Calculated properties

Calculations on cubic Y<sub>12</sub>Pd<sub>6</sub>Al (space group No. 204) with r2SCAN yield a mean Bader basin volume (Y) of 20.9 Å³, a mean Bader basin volume (Pd) of 31.3 Å³ and a mean Bader basin volume (Al) of 46.6 Å³.
Calculations on orthorhombic Mg<sub>2</sub>CoB<sub>6</sub> (space group No. 55) with r2SCAN yield a mean Bader basin volume (Mg) of 4.8 Å³, a mean Bader basin volume (Co) of 10.1 Å³ and a mean Bader basin volume (B) of 9.8 Å³.